Simulation summary

Calculations on a dangling bond of Si3≡C• type near the SiO2 interface with both polar faces of 4H-SiC (model 3) (distance from interface 2 0.9 Å, within 4H-SiC, (000-1) C-face in contact with SiO2) with HSE06 hybrid DFT (remark: one site in one model; this method failed its lab check) yield a transition level above valence band of 4H-SiC (0/-1) of 1.72 eV, a transition level below conduction band of 4H-SiC (0/-1) of 1.41 eV, a transition level above valence band of amorphous SiO2 (0/-1) of 4.37 eV and a transition level below conduction band of amorphous SiO2 (0/-1) of 3.10 eV.